{"formula": "Ir at the Σ19 (116)[1-10] symmetric tilt grain boundary in bcc Mo", "case": "minimum-energy interstitial configuration, one solute per 0.61 nm²", "xc": "r²SCAN", "remark": "this method missed its lab check", "segregation energy from a substitutional site in bulk Mo (negative if bound) [eV]": -1.58}